Computed values

With DFT (r2SCAN), we obtain for a Ga atom (bonded to 4 O; to 5 O without the defect; 2.31 Å from the defect) at an O vacancy holding one H (charge -1; as H on metal; the missing O was bonded to 1 In, 1 Ga and 1 Zn; nearest metals Zn at 1.6 Å, In at 2.0 Å, Ga at 2.5 Å, Zn at 3.1 Å and Zn at 3.5 Å) in a-InGaZnO₄ cooled at a rate of 270 × 10¹² K/s (remark: not checked against measurements; a learned potential made the glass; it may ionize in a larger cell; metals trap two of the electrons, and in HSE06 such forms are almost never as stable as charge +1; includes a lasting rearrangement of the glass; without the cell's charged background, about 0.2 eV higher per unit of positive charge; with the core hole its sign may differ) an initial-state Ga 1s binding energy relative to the average for gallium in the defect-free film of -0.17 eV and an initial-state ΔBE(Ga 1s) vs. the same atom without the defect of 0.03 eV.
Calculations on a Ga atom (bonded to 4 O; 3.84 Å from the defect) at an O vacancy holding one H (charge +1; as H on metal; the missing O was bonded to 4 In; nearest metals In at 2.1 Å, In at 2.2 Å, In at 2.3 Å, In at 3.0 Å and Ga at 3.3 Å) in In-Ga-O in the amorphous phase (In:Ga at. ratio 3:1) with DFT (r2SCAN) (remark: not checked against measurements; a learned potential made the glass; without the cell's charged background, about 0.2 eV higher per unit of positive charge; with the core hole its sign may differ) yield an initial-state Ga 1s binding energy relative to the average for gallium in the defect-free film of 0.09 eV and an initial-state ΔBE(Ga 1s) vs. the same atom without the defect of 0.07 eV.
With DFT (r2SCAN), we obtain for a Ga atom (bonded to 4 O; 3.86 Å from the defect) at an O vacancy (charge 0; the missing O was bonded to 3 Ga; nearest metals Ga at 1.1 Å, Ga at 1.7 Å, Ga at 2.6 Å, Ga at 3.1 Å and Ga at 3.5 Å) in non-crystalline Ga₂O₃ (remark: not checked against measurements; a learned potential made the glass; with the core hole its sign may differ) an initial-state Ga 1s binding energy relative to the average for gallium in the defect-free film of 0.12 eV and an initial-state ΔBE(Ga 1s) vs. the same atom without the defect of 0.02 eV.
Calculations on a Ga atom (bonded to 4 O; 3.49 Å from the defect) at interstitial H (charge +1; as a hydroxyl; nearest metals In at 2.6 Å, In at 2.7 Å, Zn at 2.9 Å, In at 3.2 Å and In at 3.3 Å) in amorphous mixed oxide of indium, gallium and zinc in the atomic proportions 4:2:3 with DFT (r2SCAN) (remark: not checked against measurements; a learned potential made the glass; without the cell's charged background, about 0.2 eV higher per unit of positive charge; with the core hole its sign may differ) yield an initial-state Ga 1s binding energy relative to the average for gallium in the defect-free film of -0.01 eV and an initial-state ΔBE(Ga 1s) vs. the same atom without the defect of 0.03 eV.
Calculations on a Ga atom (bonded to 4 O; 3.76 Å from the defect) at interstitial H (charge -1; as H on metal; nearest metals Ga at 1.8 Å, In at 1.8 Å, In at 2.9 Å, Ga at 3.0 Å and Ga at 3.3 Å) in In-Ga-O in the amorphous phase (In:Ga at. ratio 2:1) with DFT (r2SCAN) (remark: not checked against measurements; a learned potential made the glass; usually not the lowest form at this charge; without the cell's charged background, about 0.2 eV higher per unit of positive charge; with the core hole its sign may differ) yield an initial-state Ga 1s binding energy relative to the average for gallium in the defect-free film of -0.05 eV and an initial-state ΔBE(Ga 1s) vs. the same atom without the defect of -0.01 eV.
With DFT (r2SCAN), we obtain for a Ga atom (bonded to 4 O; 3.92 Å from the defect) at an O vacancy holding two H (charge +2; as one H on metal and a hydroxyl; the missing O was bonded to 1 In and 2 Ga; nearest metals Ga at 1.6 Å, Ga at 2.0 Å, In at 2.6 Å, Ga at 3.2 Å and Ga at 3.3 Å) in amorphous mixed oxide of indium, gallium and zinc in the atomic proportions 1:4:1 (remark: not checked against measurements; a learned potential made the glass; without the cell's charged background, about 0.2 eV higher per unit of positive charge; with the core hole its sign may differ) an initial-state Ga 1s binding energy relative to the average for gallium in the defect-free film of 0.40 eV and an initial-state ΔBE(Ga 1s) vs. the same atom without the defect of 0.15 eV.
With DFT (r2SCAN), we obtain for a Ga atom (bonded to 4 O; 3.28 Å from the defect) at interstitial H (charge -1; as a hydroxyl; nearest metals Ga at 2.3 Å, Ga at 2.6 Å, Ga at 2.7 Å, In at 2.8 Å and Ga at 3.1 Å) in In-Ga-O in the amorphous phase (In:Ga at. ratio 1:2) (remark: not checked against measurements; a learned potential made the glass; metals trap two of the electrons, and in HSE06 such forms are almost never as stable as charge +1; includes a lasting rearrangement of the glass; without the cell's charged background, about 0.2 eV higher per unit of positive charge; with the core hole its sign may differ) an initial-state Ga 1s binding energy relative to the average for gallium in the defect-free film of 0.04 eV and an initial-state ΔBE(Ga 1s) vs. the same atom without the defect of -0.21 eV.
With DFT (r2SCAN), we obtain for a Ga atom (bonded to 4 O; 3.40 Å from the defect) at an O vacancy (charge +2; the missing O was bonded to 1 In and 2 Ga; nearest metals Ga at 2.0 Å, In at 2.4 Å, Ga at 2.5 Å, Ga at 3.4 Å and Ga at 3.7 Å) in In-Ga-O in the amorphous phase (In:Ga at. ratio 1:5) (remark: not checked against measurements; a learned potential made the glass; the structure isn't a minimum in HSE06; includes a lasting rearrangement of the glass; without the cell's charged background, about 0.2 eV higher per unit of positive charge; with the core hole its sign may differ) an initial-state Ga 1s binding energy relative to the average for gallium in the defect-free film of 0.23 eV and an initial-state ΔBE(Ga 1s) vs. the same atom without the defect of 0.15 eV.
Calculations on a Ga atom (bonded to 4 O; 3.44 Å from the defect) at interstitial H (charge -1; as H on metal; nearest metals Zn at 1.6 Å, Zn at 1.7 Å, Zn at 2.9 Å, Ga at 3.0 Å and Zn at 3.2 Å) in Ga-Zn-O in the amorphous phase (Ga:Zn at. ratio 1:2) with DFT (r2SCAN) (remark: not checked against measurements; a learned potential made the glass; usually not the lowest form at this charge; without the cell's charged background, about 0.2 eV higher per unit of positive charge; with the core hole its sign may differ) yield an initial-state Ga 1s binding energy relative to the average for gallium in the defect-free film of 0.34 eV and an initial-state ΔBE(Ga 1s) vs. the same atom without the defect of -0.08 eV.
With DFT (r2SCAN), we obtain for a Ga atom (bonded to 5 O; 3.27 Å from the defect) at an O vacancy (charge 0; the missing O was bonded to 3 Ga; nearest metals Ga at 1.5 Å, Ga at 1.7 Å, Ga at 2.7 Å, Zn at 3.1 Å and Zn at 3.2 Å) in Ga-Zn-O in the amorphous phase (Ga:Zn at. ratio 1:1) (remark: not checked against measurements; a learned potential made the glass; with the core hole its sign may differ) an initial-state Ga 1s binding energy relative to the average for gallium in the defect-free film of -0.14 eV and an initial-state ΔBE(Ga 1s) vs. the same atom without the defect of -0.23 eV.
Calculations on a Ga atom (bonded to 4 O; 3.59 Å from the defect) at interstitial H (charge -1; as H on metal; nearest metals Ga at 1.6 Å, In at 2.2 Å, Ga at 3.0 Å, Zn at 3.0 Å and Ga at 3.3 Å) in amorphous In-Ga-Zn oxide (In:Ga:Zn = 2:3:1) with DFT (r2SCAN) (remark: not checked against measurements; a learned potential made the glass; usually not the lowest form at this charge; includes a lasting rearrangement of the glass; without the cell's charged background, about 0.2 eV higher per unit of positive charge; with the core hole its sign may differ) yield an initial-state Ga 1s binding energy relative to the average for gallium in the defect-free film of 0.13 eV and an initial-state ΔBE(Ga 1s) vs. the same atom without the defect of -0.01 eV.
Calculations on a Ga atom (bonded to 5 O and 1 H; to 5 O without the defect; 2.05 Å from the defect) at interstitial H (charge -1; as H on metal; nearest metals Zn at 1.5 Å, Ga at 2.1 Å, In at 2.6 Å, In at 3.2 Å and Ga at 3.5 Å) in amorphous In-Ga-Zn oxide (In:Ga:Zn = 2:1:1) with DFT (r2SCAN) (remark: not checked against measurements; a learned potential made the glass; usually not the lowest form at this charge; without the cell's charged background, about 0.2 eV higher per unit of positive charge; with the core hole its sign may differ) yield an initial-state Ga 1s binding energy relative to the average for gallium in the defect-free film of 0.11 eV and an initial-state ΔBE(Ga 1s) vs. the same atom without the defect of -0.09 eV.